DFT results

Q: What does transition-state theory on optB88-vdW//r²SCAN+rVV10 give for butanal adsorbed on clean TiN(100) (1.16 nm² cell) (remark: not checked against measurements)?
A: The E_a(molecular desorption, 250 °C) in the Arrhenius rate law is 1.33 eV, the 150 °C rate constant for desorption as the intact molecule, as log10(k/s⁻¹) is 2.8, the 250 °C rate constant for desorption as the intact molecule, as log10(k/s⁻¹) is 5.8, the 350 °C rate constant for desorption as the intact molecule, as log10(k/s⁻¹) is 7.9 and the 450 °C rate constant for desorption as the intact molecule, as log10(k/s⁻¹) is 9.3.

Q: What does transition-state theory on rev-vdW-DF2//r²SCAN+rVV10 give for HfCl4 adsorbed on a full inhibitor layer of acetic acid (bound by AcOH + OH* → C2H3O2* + H2O; 4.1 per nm²), less one molecule per cell, on amorphous MoO₃ with 4.1 OH/nm² (model of the native oxide on Mo) (1.46 nm² cell) (remark: not checked against measurements; a better pose may have been missed; a structure isn't fully relaxed; one patch of a glass that a learned potential made; the reference layer relaxed to a lower form; with estimated vibrations)?
A: The E_a(molecular desorption, 250 °C) in the Arrhenius rate law is 0.85 eV, the 150 °C rate constant for desorption as the intact molecule, as log10(k/s⁻¹) is 7.7, the 250 °C rate constant for desorption as the intact molecule, as log10(k/s⁻¹) is 9.6 and the 350 °C rate constant for desorption as the intact molecule, as log10(k/s⁻¹) is 10.9.